First-principles data

* NbAl2Ga (I-4m2): PBE (remark: doubtful) energy of mixing ΔE$_{mix}$ (reference states: NbGa$_{3}$ and NbAl$_{3}$, both in space group I4/mmm) -1.119 meV/atom